Calculated properties

HSE run on Br4CsPdTl in Pmmm finished: calculated band gap = 2.3 eV
r²SCAN run on Cr2NaO8Rh in C2/m finished: calculated band gap = 0.9 eV
r²SCAN run on CuGa4Ni3Y2 in P-4m2 finished: calculated band gap = 0.0 eV
HSE run on Ba2InAsSe5 in Cmc21 finished: calculated band gap = 1.7 eV
HSE run on O4PRu in Cmcm finished: calculated band gap = 2.3 eV
r²SCAN run on CHf3Zn3 in Fd-3m finished: calculated band gap = 0.0 eV
HSE run on BiCeN2Np in I4mm finished: calculated band gap = 0.0 eV
r²SCAN run on B4FeY in Pbam finished: calculated band gap = 0.0 eV